Simulation summary

Task: estimate the MS1 result for Mg substituting for Ge in Hf2Ge (space group I4/mcm) (1 in 8).
Answer: substitution energy 3.35 eV

Q: What does r²SCAN give for a Ca substitutional on Ba in laurionite-type BaHOI (1 in 8)?
A: The substitution energy is 0.43 eV.